Simulation summary

AlN (P63mc) with Ge on 2.78% of the Al sites (1.3×10²¹ cm⁻³) (periodic array of neutral dopants, at the undoped r2SCAN lattice, no spin-orbit coupling) was studied in DFT (r2SCAN) (remark: not checked against measurements), where its calculated centroid of the majority-spin Ge s-derived in-gap level, measured from the valence band maximum equals 3.83 eV, its calculated E_min − E_VBM of the majority-spin Ge s in-gap band equals 3.63 eV, its calculated highest energy of the majority-spin Ge s-like gap state above the top of the valence band equals 3.92 eV, its occupancy of the majority-spin in-gap Ge s level equals 100 % and its percentage of the majority-spin Ge s in-gap level residing on the Ge atom equals 34 %.